Simulation summary

r²SCAN gives orthorhombic Lu₂ZrS₄ (No. 65) a density ρ of 6.30 g/cc, an energy relative to competing phases of 81 meV per atom, a crystal binding energy relative to isolated atoms of 5.85 eV per atom and a N(E_F) of 0.42 per eV per atom. r²SCAN gives orthorhombic Ca₂RuO₄ (No. 64) a density ρ of 4.68 g/cc, an energy relative to competing phases of 29 meV per atom, a crystal binding energy relative to isolated atoms of 5.49 eV per atom and a N(E_F) of 0.18 per eV per atom. r²SCAN predicts that trigonal LaBiI₂F (No. 156) has a density ρ of 5.92 g/cc, an energy relative to competing phases of 16 meV per atom and a crystal binding energy relative to isolated atoms of 4.07 eV per atom. r2SCAN+rVV10 predicts that KGe5P7 (Pmc21) has a density ρ of 3.03 g/cc, an energy relative to competing phases of 10 meV per atom and a crystal binding energy relative to isolated atoms of 3.68 eV per atom. r²SCAN predicts that tetragonal Li₂TiCu (No. 129) has a density ρ of 3.17 g/cc, an energy relative to competing phases of 52 meV per atom, a crystal binding energy relative to isolated atoms of 2.95 eV per atom and a N(E_F) of 0.47 per eV per atom. r²SCAN gives cubic LiMg₂Ge (No. 225) a density ρ of 2.86 g/cc, an energy relative to competing phases of 196 meV per atom, a crystal binding energy relative to isolated atoms of 2.35 eV per atom and a N(E_F) of 0.49 per eV per atom. r2SCAN+rVV10 predicts that Nb2CO2 (P-3m1) has a density ρ of 6.54 g/cc, an energy relative to competing phases of 133 meV per atom, a crystal binding energy relative to isolated atoms of 7.23 eV per atom and a N(E_F) of 0.19 per eV per atom. r2SCAN+rVV10 gives BaSrBr4 (Pmc21) a density ρ of 4.73 g/cc, an energy relative to competing phases of 8 meV per atom and a crystal binding energy relative to isolated atoms of 4.17 eV per atom. r2SCAN+rVV10 predicts that AlSbO3 (P-31m) has a density ρ of 3.70 g/cc and a crystal binding energy relative to isolated atoms of 5.41 eV per atom. r²SCAN gives Ca2TiSiO6 (P21/c) a density ρ of 4.13 g/cc, an energy relative to competing phases of 69 meV per atom and a crystal binding energy relative to isolated atoms of 6.35 eV per atom. rev-vdW-DF2 predicts that monoclinic TaBr₂F (No. 12) has a density ρ of 6.33 g/cc, an energy relative to competing phases of 140 meV per atom and a N(E_F) of 0.41 per eV per atom. r²SCAN gives Pb4SeBr6 (Cm) a density ρ of 6.57 g/cc, an energy relative to competing phases of 25 meV per atom and a crystal binding energy relative to isolated atoms of 2.95 eV per atom. Measurements on Pb4SeBr6 (orthorhombic, Imm2) find a density of 6.84 g/cm³ (experimental, not from X-rays). r²SCAN gives orthorhombic Sr₄NiPdCu₂ (No. 25) a density ρ of 4.88 g/cc, an energy relative to competing phases of 49 meV per atom, a crystal binding energy relative to isolated atoms of 3.13 eV per atom and a N(E_F) of 0.48 per eV per atom. r²SCAN predicts that cubic CaNiBi (No. 216) has a density ρ of 7.35 g/cc, an energy relative to competing phases of 206 meV per atom, a crystal binding energy relative to isolated atoms of 3.43 eV per atom and a N(E_F) of 0.96 per eV per atom. r2SCAN+rVV10 predicts that InSiHS (P-3m1) has a density ρ of 3.43 g/cc, an energy relative to competing phases of 33 meV per atom and a crystal binding energy relative to isolated atoms of 3.54 eV per atom. GGA-PBE predicts that tetragonal Ag₂CuTaSe₄ (No. 111) has a density ρ of 5.71 g/cc, an energy relative to competing phases of -7 meV per atom and a crystal binding energy relative to isolated atoms of 3.88 eV per atom.